Calculated properties

r2SCAN molecular dynamics predicts that one impact of a neutral 50 eV Ar atom on Si(111), with one H on each top Si atom, after 7.8 exchanges per nm² of H for Cl (incident along the normal, on a line that passes 1.72 Å from Cl 2.1 Å above the top and 1.72 Å from Si at the top, slab at 0 K, depths below the host's highest atom, negative above it) (remark: one trajectory, not a mean) has a potential energy change at 0.8 fs of -0.02 eV, a potential energy change at 5 fs of 0.04 eV, a potential energy change at 9.2 fs of 0.61 eV, a potential energy change at 13.5 fs of 3.00 eV, a potential energy change at 17.9 fs of 7.16 eV and a potential energy change at 22.5 fs of 7.86 eV.